unfunctionalized NiAl(110), ordered monolayer of the phosphonic acid C10H6F17O3P (R-PO(OH)2 → RPO3H* + ½ H2, R = 1H,1H,2H,2H-perfluorodecyl), surface density 3.46 molecules per nm², 2 in each cell
functional: r2SCAN+rVV10 on rev-vdW-DF2 geometries
remark: not checked against measurements
energy change per molecule on reaction of the gas with the uncoated surface (negative if energy is released): -3.10 eV
WF of the uncoated surface: 4.87 eV

amorphous 3:2:1 indium-gallium-zinc oxide, O atom (bonded to 1 In, 1 Ga and 2 Zn; to 1 Ga and 2 Zn without the defect; 3.30 Å from the defect) at an O vacancy holding one H (charge +1; as H on metal; the missing O was bonded to 1 In, 1 Ga and 1 Zn; nearest metals Ga at 1.7 Å, In at 2.0 Å, Zn at 3.2 Å, Ga at 3.2 Å and In at 3.7 Å)
functional: LAK on r2SCAN geometries
remark: such values missed their lab check; a learned potential made the glass; includes a lasting rearrangement of the glass; the sign means little, as η is near 1
¹⁷O NMR quadrupolar coupling parameter C_Q: 2.01 MHz

the gas-phase ligand exchange RuH(O)F3 + SiH4 → RuH2(O)F2 + SiH3F
functional: transition-state theory with Eckart tunneling on CCSD(T)//ωB97X-D3(BJ)
remark: not checked against measurements; a species has a lower, rearranged form; its basis overbinds saddles with such heavy atoms, so the barrier is probably too low
log10 k at 100 °C (high-pressure limit, k in cm³ molecule⁻¹ s⁻¹): -19.7
log10 k at 200 °C (high-pressure limit, k in cm³ molecule⁻¹ s⁻¹): -18.4
log10 k at 300 °C (high-pressure limit, k in cm³ molecule⁻¹ s⁻¹): -17.5
log10 k at 400 °C (high-pressure limit, k in cm³ molecule⁻¹ s⁻¹): -16.8

beta-Si3N4 (P63/m), Hf on Si's site next to O on N's site, charge -3, on the N site with 3 Si at 1.73 to 1.74 Å
functional: r2SCAN meta-GGA
remark: such values missed their lab check
initial-state N 1s core-level binding energy shift relative to the pristine crystal, averaged over 2 atoms at 3.7 Å from the defect center (higher value of 2 inequivalent site types at that distance): -1.36 eV
initial-state N 1s BE shift vs. pristine bulk (one atom, 4.8 Å from defect center): -2.84 eV

Langmuir–Hinshelwood step H2* + Cl* → HCl* + H* on Cl-precovered (7.7 Cl per nm²) Al/Co-terminated CoAl(110), 0.91 nm² of surface per periodic cell
functional: r2SCAN+rVV10//rev-vdW-DF2
remark: the same calculation in rev-vdW-DF2 missed its lab check on clean surfaces' barriers; it may split as it lands; the energy of spin polarization is rev-vdW-DF2's; DFT didn't follow the whole path; the slab's lower magnetic state isn't used
activation energy Ea (reference: reactants adsorbed separately): 0.69 eV

OsAl (Pm-3m, #221), Sn_Al, chemical-potential range limited by precipitation of the pure elements or by vacancies forming spontaneously, without other compounds as competing phases
functional: RPBE on r2SCAN geometries
remark: not checked against measurements
Sn impurity formation energy in the Os-rich limit, referenced to bulk Sn: 1.22 eV
Sn impurity formation energy in the Al-rich limit, referenced to bulk Sn: 1.95 eV

lead zirconate titanate 50/50 (Pb2ZrTiO6) (R3m, #160), Rh_Ti
functional: r2SCAN with HSE06 band edges
remark: less sure for a partly filled d or f shell; the host's gap is unsure
charge-state transition level (+/2+) referenced to the VBM: 0.64 eV
charge-state transition level (+/2+) under the CBM: 3.24 eV
charge-state transition level (0/+) referenced to the VBM: 0.94 eV
charge-state transition level (0/+) under the CBM: 2.94 eV
charge-state transition level (-/0) referenced to the VBM: 1.25 eV
charge-state transition level (-/0) under the CBM: 2.62 eV

clean Nb(110), ordered monolayer of the thiol C8H18S (R-SH → RS* + ½ H2, R = octyl), surface density 3.72 molecules per nm², 2 in each cell
functional: rev-vdW-DF2
remark: this kind of calculation missed its lab check; such changes were mostly too negative
change in work function after coating (Δφ): -1.90 eV

amorphous 3:1:1 indium-gallium-zinc oxide, defect-free
functional: HSE06 on r2SCAN geometries
remark: such values missed their lab check; a learned potential made the glass
average magnitude of the ¹⁷O quadrupole coupling constant C_Q (mean of 8 melt-quenched structures): 3.51 MHz
¹⁷O NMR quadrupolar coupling C_Q (mean absolute value, minimum over 8 melt-quench models): 3.22 MHz
highest per-sample mean magnitude of the ¹⁷O nuclear quadrupole coupling constant C_Q across 8 quenched samples: 3.74 MHz
1σ sample-to-sample spread in the mean absolute ¹⁷O quadrupolar coupling constant C_Q across 8 quenched samples: 0.17 MHz
mean size of the quadrupole coupling C_Q of ⁶⁷Zn, mean over 8 quenched samples: 22.7 MHz
lowest average absolute ⁶⁷Zn quadrupole coupling constant C_Q of 8 quenched models: 19.9 MHz

amorphous indium-zinc oxide (1:3 In:Zn), O atom (bonded to 4 In; 3.05 Å from the defect) at an O vacancy (charge 0; the missing O was bonded to 2 In and 2 Zn; nearest metals Zn at 1.8 Å, In at 2.2 Å, In at 2.2 Å, Zn at 2.4 Å and Zn at 3.1 Å)
functional: LAK on r2SCAN geometries
remark: such values missed their lab check; a learned potential made the glass; it may ionize in a larger cell
¹⁷O NMR quadrupolar coupling parameter C_Q: 1.95 MHz

freestanding (011)-oriented Hf0.5Zr0.5O2 thin film 6 cation layers thick, cut from the ferroelectric orthorhombic Pca2_1 phase, polar direction c, Hf/Zr/Hf/Zr plane sequence, 1×2 slab cell, O²⁻ addition (positive face) and removal (negative face), 1 of each per 75 Å² cell
functional: HSE06 on r2SCAN+rVV10 geometries
remark: not checked against measurements; the bare film is only metastable
energy change relative to the bare film per pair of surface charges added (negative = favorable): -2.081 eV
ionisation energy change ΔIE from the bare film (bulk band-edge reference, two-face average): -0.67 eV

MoSi2 (I4/mmm), dissolved Zr, rich limits set by the pure elements or spontaneous vacancies, ignoring other compounds
functional: r2SCAN meta-GGA
remark: this method missed its lab check; may not be converged with the cell's size; this route is in doubt
equilibrium activation energy for diffusion by the Mo vacancy mechanism, relative to its most stable site (Mo-rich limit): 10.04 eV
Si-rich equilibrium activation enthalpy of diffusion via V_Mo, with its most stable site as the zero of energy: 8.61 eV

hexagonal boron nitride, O_N–Al_B center, at the measured lattice, charge 0, spin 1/2, about Cs symmetry, nucleus: N with 2 B at 1.40 to 1.42 Å and 1 Al at 1.78 Å, 3.66 Å from the atom with the most spin, mean of 2 alike
functional: HSE06 hybrid DFT
l = 1 component of the spin population in the atom's PAW sphere: 0.004 electrons

Ba:Hf0.5Zr0.5O2 in the antipolar Pbca phase, 6.25 cation% Ba, with compensating V_O on 3.12% of O sites, polar-phase (111) in-plane lattice, ε∥ = -2%, this phase in its lowest-energy epitaxial orientation, single quasirandom Hf15Zr15Ba2O62 supercell
functional: HSE06 on r2SCAN+rVV10 geometries
remark: not checked against measurements
calculated bandgap energy (counting any defect levels): 5.55 eV

rutile SnO2, clean (110) surface, ordered monolayer of the carboxylic acid C9H18O2 (R-COOH → RCOO* + H*, R = octyl, H* on a surface anion)
functional: rev-vdW-DF2
remark: this kind of calculation missed its lab check; sensitive to the slab's thickness; at one density or more, not every molecule is bonded to the surface; at one density or more, protons moved, so the layer isn't quite the equation's product
SAM packing density with the lowest energy per adsorbate (2.33 vs 3.11 vs 4.66): 2.33 molecules/nm²

one C atom on free-standing graphene with a divacancy whose 4 rim atoms are replaced by N
functional: r2SCAN+rVV10
remark: r2SCAN+rVV10 missed the one such barrier measured; changing places with one of the sheet's atoms may be far easier
relative energy ΔE at the permeation TS (vs. free atom): -5.26 eV
energy at the highest point of the path through the sheet, relative to an adatom on the pristine sheet: -4.26 eV